Computed values

DFT-PBEsol gives AgCuCdSiSe4 in I-4 a shear modulus (Hill average) of 19.82 GPa, a Young's modulus (Hill average) of 53.89 GPa, an elastic constant C11 of 82.97 GPa, an elastic constant C12 of 57.53 GPa and an elastic constant C13 of 55.04 GPa.